Simulation summary

| Compound | Case | Theory | Remark | Spin population summed over all B atoms [electrons] | Spin population summed over all H atoms [electrons] | Spin population summed over all N atoms [electrons] | Spin population summed over all Si atoms [electrons] |
|---|---|---|---|---|---|---|---|
| hexagonal boron nitride | Si(B)–H(i), at the measured lattice, charge +1, spin 1/2, about Cs symmetry | r2SCAN on HSE06 geometries | this charge is never the stable one | 0.08 | 0.02 | 0.32 | 0.58 |